DFT results

According to r²SCAN+rVV10, initially bare Rh(100), after adsorbing 20.9 O per nm² (1.15 nm² cell) (remark: a rebuilt layer, which a real surface needn't reach; its electronic state is in doubt; r2SCAN+rVV10's magnetism here may be an artefact; this coverage is unstable against its neighbours, or a lower structure was missed) has a Q_Bader (mean, before modification) of surface Rh that ends up bonded to 1 added O of 0.05 e, an avg. Bader partial charge, surface Rh carrying 1 added O, after modification of 0.22 e, a d_bb(Rh–Rh), mean over intact back bonds, before modification, surface Rh bonded to 1 added O of 2.681 Å and a mean Rh–Rh back-bond length after modification, intact back bonds of surface Rh bonded to 1 added O of 2.692 Å.
At the r2SCAN meta-GGA level, an In atom (bonded to 5 O; 3.87 Å from the defect) at an O vacancy (charge 0; the missing O was bonded to 3 In and 1 Zn; nearest metals In at 1.9 Å, In at 2.0 Å, In at 2.4 Å, Zn at 2.7 Å and Ga at 3.6 Å) in amorphous In-Ga-Zn oxide (In:Ga:Zn = 4:1:1) (remark: such values missed their lab check, which had only other elements; a learned potential made the glass; it may ionize in a larger cell) shows an indium-115 quadrupolar coupling C_Q of -128 MHz and a quadrupolar asymmetry of 0.55.
At the scalar-relativistic Hartree-Fock level, an isolated neutral Ar–Sn atom pair (lowest state identified, atoms colliding head-on, vs. initial relative kinetic energy) (remark: not checked against measurements) shows an apsis of the collision at 1 eV of 2.452 Å, an apsis of the collision at 3 eV of 2.108 Å, an apsis of the collision at 10 eV of 1.757 Å, an apsis of the collision at 30 eV of 1.453 Å, an apsis of the collision at 100 eV of 1.118 Å and an apsis of the collision at 300 eV of 0.836 Å.
According to LAK on r²SCAN geometries, an O atom (bonded to 3 Ga at 1.82 to 1.96 Å) in In-Ga-O in the amorphous phase (In:Ga at. ratio 1:2) (quenched, defect-free, sample ID 2) (remark: such values missed their lab check; a learned potential made the glass) has an oxygen-17 quadrupolar coupling C_Q of 5.92 MHz.
According to optB88-vdW//r²SCAN+rVV10, the reaction O-H* + BuCCH → O-(BuCCH·H)* (BuCCH = 1-hexyne) on amorphous SiO2 surface bearing 4.1 OH groups per nm² (1.45 nm² supercell) (remark: not checked against measurements; one patch of a glass that a learned potential made; the slab has a lower form) has a ΔE_rxn (separated reactants → adsorbed products, surface annealed) of -1.79 eV.
According to r²SCAN-D4/SMD//B3LYP-D4 with 12 explicit outer waters, the solution-phase exchange [VO(O2)(OH)2]⁻ + H2O2 ⇄ [VO(O2)2(H2O)]⁻ + H2O (solvent: water) (ligand, in any protonation state: peroxide) (remark: not checked against measurements, and ωB97M-V/SMD's mean absolute error on binding constants is 1.8 log units) has a log K at 25 °C of 10.7.
According to HSE06 ΔSCF on r²SCAN geometries, a Zn atom (neighbours O at 1.89, 2.06, 2.07, 2.07 and 2.31 Å; nearest metal In at 2.98 Å; 3.09 Å from the defect) at interstitial H (charge +1; as a hydroxyl; nearest metals Zn at 2.3 Å, In at 2.5 Å, Zn at 2.6 Å, Ga at 2.6 Å and Zn at 2.8 Å) in amorphous InGaZnO4 (remark: not checked against measurements; a learned potential made the glass; without the cell's charged background, about 0.2 eV higher per unit of positive charge) has a Zn 2p core-level binding energy shift relative to the Zn average in the defect-free film of 0.45 eV.
At the HSE06 hybrid DFT level, wurtzite ZnO with Li on 4.17% of the cation sites and B on 4.17% of the cation sites (stress-free, one quasi-random Zn44Li2B2O48 cell) (remark: not checked against measurements) shows a longitudinal acoustic velocity along c (open circuit) of 6.47 km s⁻¹.
At the r²SCAN+rVV10 level, the reaction [S]* + MoCp2H2 → H* + [S]MoH(C5H5)2* (MoCp2H2 = bis(cyclopentadienyl)dihydridomolybdenum) at a full inhibitor layer of butanethiol (bound by BuSH → C4H9* + S* + ½ H2; 2.7 per nm²) on clean W(110) surface (1.48 nm² supercell) (remark: a spectator ligand has slipped on or left its metal) shows a Bader atomic charge of the W atom taking part in the reaction, at the transition state of 0.51 e, a Bader atomic charge of the S atom taking part in the reaction, at the transition state of -0.95 e, a Bader atomic charge of the Mo atom taking part in the reaction, at the transition state of 1.37 e and a Bader atomic charge of the H atom taking part in the reaction, at the transition state of -0.35 e.
According to ωB97M-V//r²SCAN+rVV10, the reaction N-H* + SiMe3(NMe2) → N-SiMe3* + HNMe2 (first ligand exchange) on β-Si3N4(0001) with 6.0 NH2 and 6.0 NH per nm² (1.50 nm² cell) (remark: not checked against measurements) has an E_ads of the unreacted molecule (negative = bound) of -0.55 eV, an energy of the separated products relative to the separated reactants of -0.41 eV, a pre-desorption reaction energy, from separated reactants to adsorbed products of -0.74 eV and a desorption energy of the volatile product of 0.34 eV.
According to r²SCAN+rVV10, wurtzite AlN co-doped with Mg (8.33% of cation sites) and Zr (8.33% of cation sites) ((0001) film, biaxial strain ε = -1%, one quasi-random cation arrangement in an Al40Mg4Zr4N48 cell) has a mean in-plane Born effective charge of Al (plane normal to c) of 2.56 e, a mean Born effective charge of aluminum parallel to the c axis of 2.71 e, a mean in-plane Born effective charge of Mg (plane normal to c) of 1.83 e, a mean Born effective charge of magnesium parallel to the c axis of 2.06 e, a mean in-plane Born effective charge of Zr (plane normal to c) of 3.83 e and a mean Born effective charge of zirconium parallel to the c axis of 4.16 e.
At the DD-PBE0 on HSE06 geometries level, N on As's site next to a vacancy of Ga in zinc-blende GaAs in F-43m (charge -1, spin 1, about Cs symmetry, nucleus: As with 3 Ga at 2.44 to 2.46 Å, with the most spin, mean of 2 alike) (remark: the isotropic part lacks core polarization) shows a Fermi contact hyperfine constant of ⁷⁵As of 156 MHz and a ⁷⁵As dipolar hyperfine coupling A_dip (A∥ = A_iso + 2A_dip) of 60.8 MHz.
According to CCSD(T)//ωB97X-D3(BJ), the gas-phase dissociative ionization e⁻ + SnMe3Br → SnMe3⁺ + Br + 2 e⁻ (remark: not checked against measurements) has a thermodynamic threshold (T = 0 K) of 10.07 eV.
According to PBEsol + harmonic transition-state theory on rescaled r²SCAN geometries and vibrations, diffusion of interstitial nitrogen in titanium aluminide in P4/mmm, tetragonal (in the (001) plane, along the fastest direction, NH3 and H2 at 1 bar each, hypothetical dilute solid solution with no compound phases) (remark: not checked against measurements; run without spin, though r2SCAN would give the crystal moments; reaching this path from the most stable site may cost more; beyond the dilute limit, so only a formal value) has a common logarithm of the permeability coefficient in atoms per metre per second at 100 °C of 15.2, a common logarithm of the permeability coefficient in atoms per metre per second at 400 °C of 18.9 and a common logarithm of the permeability coefficient in atoms per metre per second at 800 °C of 20.8.
At the PBEsol on r²SCAN+rVV10 geometries level, a free-standing (001) slab of polar orthorhombic (Pca21) Hf0.5Zr0.5O2 with 6 cation layers (polar axis: c, cation order: alternating Hf/Zr planes, HF uptake per face: 1 per 26 Å² cell, face labels: by as-cut polarization) (remark: not checked against measurements) shows a total energy of the corresponding bulk phase relative to the bulk m-phase (P21/c) of 55.8 meV per cation.
According to r2SCAN meta-GGA, an O atom (bonded to 1 In and 2 Ga; 2.85 Å from the defect) at interstitial H (charge +1; as a hydroxyl; nearest metals Ga at 2.4 Å, Ga at 2.7 Å, In at 2.8 Å, Ga at 3.1 Å and Ga at 3.4 Å) in amorphous In-Ga-Zn oxide (In:Ga:Zn = 3:2:1) (remark: such values missed their lab check; a learned potential made the glass) has an oxygen-17 quadrupolar coupling C_Q of 6.03 MHz and a quadrupolar asymmetry of 0.42.